Computed values

1. amorphous InGaZnO₄ surface at a coverage of 6.9 OH per nm², surface Ga atom (bonded to 4 O, and to N of the adsorbate; 0.9 Å below the adsorbate-free surface's top heavy atom; one of 2 alike) beside intact adsorbed Sn(NMe2)4, 0.86 nm⁻² coverage: r2SCAN+rVV10 (remark: one small patch, and a learned potential made the glass; the surface is metastable, as it has a lower form; at best metastable, as a reacted form is lower) shortest bond length Ga-O 1.84 Å, longest bond length Ga-O 1.98 Å, bond length Ga-N (to the adsorbate) 2.05 Å